Calculated properties

RPBE on rescaled rev-vdW-DF2 geometries run on N_Ru defect 1.3 Å beneath the Al-terminated (100) surface of RuAl, relaxed N position: off-site (remark: the same calculation in rev-vdW-DF2 missed its lab check on pure metals) finished: substitutional impurity formation energy (μ_N set by gaseous NH3 minus 3/2 H2, μ_Ru by bulk solid Ru) = 1.47 eV, segregation energy ΔE_seg referenced to a like site 4.3 Å beneath the surface (negative values favour this site) = -1.83 eV